Calculations on Ba on Zr's site in monoclinic ZrO2 [P21/c] (net spin 1 μB at charge -1 and 0 μB at charge -2) with r2SCAN meta-GGA (remark: one charge is never the lowest (negative U); such values missed their lab check) yield an emission width at 0 K (electron capture at charge -1) of 0.57 eV. Calculations on the Al(C)–H(i) center in diamond (carbon) (net spin moment: 1 μB for charge -1, 0 μB for charge -2) with HISS (remark: the pair isn't bound at some charges; such values missed their lab check) yield an emission width at 0 K (hole capture at charge -2) of 0.28 eV. With HSE06 hybrid DFT, we obtain for the Si(Hf)–Si(Hf) center in monoclinic hafnium(IV) oxide (net magnetization 0 μB (q = -2), 1 μB (q = -3), metastable geometry for q = -2) (remark: a lower electronic state was found; one charge is never the lowest (negative U); the pair isn't bound at some charges; one vibration describes it poorly; the host also self-traps holes; such values missed their lab check) an emission width at 0 K (hole capture at charge -3) of 0.41 eV. With HISS, we obtain for the O(C)–V(C) center in 4H-carborundum [#186] (hk configuration on C sites, total magnetic moment 0 μ_B for q = +2 and 1 μ_B for q = +1) (remark: such values missed their lab check) an emission width at 0 K (electron capture at charge +2) of 0.42 eV and an emission width at 0 K (hole capture at charge +1) of 0.41 eV. With HISS, we obtain for Os(Ga) in β-gallium sesquioxide (at the Ga site with 6 O neighbors (average distance 2.00 Å), spin moment 3 μB in the +2 charge state and 2 μB in the +1 charge state) (remark: the host also self-traps holes; such values missed their lab check) an emission width at 0 K (hole capture at charge +1) of 0.54 eV. With DD-r²SCAN, we obtain for the Li(Zn)–N(O) center in monoclinic indium gallium zinc oxide [#10] (ordered cation arrangement, O site bonded to 2 Ga and 2 Zn at 2.03 Å on average, net magnetization 1 μB (q = +1), 0 μB (q = 0)) (remark: one charge is never the lowest (negative U); such values missed their lab check) an emission width at 0 K (hole capture at charge 0) of 0.50 eV. Calculations on the Al(Ga)–V(Ga) center in gallium mononitride (net spin moment: 2 μB for charge -1, 1 μB for charge -2) with r2SCAN meta-GGA (remark: such values missed their lab check) yield an emission width at 0 K (electron capture at charge -1) of 0.31 eV and an emission width at 0 K (hole capture at charge -2) of 0.31 eV. Calculations on S on Si's site next to Se on Si's site in diamond cubic Si [Fd-3m] (net spin 0 μB at charge +2 and 1 μB at charge +1) with DD-r²SCAN (remark: such values missed their lab check) yield an emission width at 0 K (electron capture at charge +2) of 0.05 eV and an emission width at 0 K (hole capture at charge +1) of 0.06 eV. Calculations on the N(O)–F(i) center in α-quartz silicon(IV) oxide (net spin moment: 1 μB for charge +1, 0 μB for charge 0) with DD-r²SCAN (remark: such values missed their lab check) yield an emission width at 0 K (electron capture at charge +1) of 0.79 eV and an emission width at 0 K (hole capture at charge 0) of 0.77 eV. With HSE06 hybrid DFT, we obtain for the V(Si)–H(i) center in β-trisilicon tetranitride (net magnetization 0 μB (q = +1), 1 μB (q = 0), metastable geometry for q = 0) (remark: the same atoms are lower as another defect; such values missed their lab check) an emission width at 0 K (electron capture at charge +1) of 0.62 eV.